Computed values

Crystal, Symmetry, Case, Theory, Remark, Result
CdGeN₂, I4̄2d, "Zn at the Cd position (ZnCd), 1/10 substitution", DFT (LDA), doubtful: it includes the strain energy of another functional's geometry, substitution energy -0.71 eV
LaTlI, P-3m1, -, r2SCAN+D3(BJ), -, volume 37.1 Å³ per atom
Zn₃CdO₄, Pm, "neutral Cd vacancy defect (VCd) (site 1 of 2), supercell size: 32 atoms", DFT (r2SCAN), "doubtful: the moment doesn't fit the electron count, so bands are partly filled on this k-mesh", net spin moment of the cell 1.749 μB; largest spin moment on one atom 0.433 μB
AlRuCrHf (110) surface, F4̄3m, slab thickness = 19.8 Å, DFT-PBEsol, -, work function 4.42 eV
Al₃B₃N₃Sb₂P, P31m, -, DFT (LDA), doubtful: it includes the strain energy of another functional's geometry, formation energy -0.53 eV per atom
HfNb4C3, P63/mmc, "N substituting for C (site 2 of 2), 16.7% N", BEEF-vdW, -, density of states within about 0.4 eV of the Fermi level 0.618 states/eV per atom
NiIr₉W₂, P4/mmm, "neutral Ir-on-Ni antisite defect (IrNi), supercell size: 48 atoms, reference: pure elements", DFT-PBEsol, -, formation energy 0.17 eV
Mg₈N₄H₃F, R3̄m, -, optB88-vdW, doubtful, hole mass (harmonic mean over directions) 0.919 m_e
chalcopyrite CuGaS2, I-42d, "Pd substituting for Cu, 1 in 8", DFT-PBEsol, doubtful, net spin moment of the cell 0.148 μB; largest spin moment on one atom 0.059 μB
Ni₅Ir, Cm, -, PET-OMat-S (machine-learned potential), -, formation energy 0.04 eV per atom
SnZnCu₂S₄, I4̄2m, "Co at the Cu position (CoCu), 1/8 substitution", DFT-PBEsol, -, net spin moment of the cell 2.073 μB; largest spin moment on one atom 1.689 μB
Ba2SnBi2, Immm, "(001) surface, 5.1 Å film", DFT-PBEsol, -, work function 1.86 eV